Simulation summary

crystal & space group & case & functional & remark & E$_{form}$ [eV per atom] \\
\hline
CsLiCu2Br4 & I222 & - & PBEsol & - & -1.0 \\
Ga3 N1 P1 Sb1 & Imm2 & - & PET-MAD-S 1.6 (machine-learned potential) & - & -0.1 \\
Cr1 Mn3 Ta2 & R$\bar{3}$m & - & PBEsol & - & -0.2 \\
Ba2 Ni1 Pt1 & R3m & - & LDA & doubtful: it includes the strain energy of another functional's geometry & -0.3 \\
Nb1 O16 Sc4 Ta3 & C2 & - & r2SCAN & - & -3.5 \\
Ga1 In1 O5 Sr2 & Ima2 & - & r2SCAN & doubtful: it includes the strain energy of another functional's geometry & -2.5 \\
Hf3 S10 V2 & C2/m & - & r2SCAN+D3(BJ) & - & -1.5 \\
Pt1 Si1 Y2 & Amm2 & - & PET-OMAD-S (machine-learned potential) & - & -1.1 \\
Au4 In1 Sr1 & F$\bar{4}$3m & - & PET-OMat-S (machine-learned potential) & - & -0.5 \\
Sb1 Zn2 Zr1 & I$\bar{4}$m2 & - & vdW-DF3-opt2 & doubtful: it includes the strain energy of another functional's geometry & -0.3 \\
TaPd2 & Immm & - & r2SCAN+SOC & doubtful: it includes the strain energy of another functional's geometry & -0.5 \\
Ge1 La1 Se1 Y1 & R3m & - & PET-MAD-S 1.6 (machine-learned potential) & - & -1.7 \\
Ag1 Al2 Cu1 S2 Te2 & P1 & - & WC & - & -0.5 \\
Lu2 Sn1 Te1 & I$\bar{4}$2d & - & PBEsol & - & -0.3 \\
michenerite (PdBiTe) & - & - & r2SCAN+SOC & doubtful: it includes the strain energy of another functional's geometry & -0.3 \\
Ge1 Sc3 Te2 & Fddd & - & vdW-DF2 & doubtful: it includes the strain energy of another functional's geometry & -1.0 \\
N1 Se1 Ti3 & Cmcm & - & LDA & doubtful: it includes the strain energy of another functional's geometry & -1.5 \\
Ga6P5As & C2 & - & PET-OMAD-S (machine-learned potential) & - & -0.4 \\
ordered InSe$_{0.25}$S$_{0.75}$ & - & two-dimensional crystal & vdW-DF-C09 & - & -0.5 \\
In1 Ni2 Y1 & R$\bar{3}$m & - & MACE-MPA-0 (machine-learned potential) & - & -0.4 \\
BaSn2O3 & Pca21 & - & SCAN & doubtful: it includes the strain energy of another functional's geometry & -2.0 \\
Ca1 Ge2 Ir1 Mn1 & I$\bar{4}$m2 & - & PET-OMat-S (machine-learned potential) & - & -0.5 \\
BaSrAl2Nb2O10 & C2 & - & r2SCAN & - & -3.3 \\
Cl6 Li1 Rb1 Sn1 & P312 & - & r2SCAN+D3(BJ) & - & -1.7 \\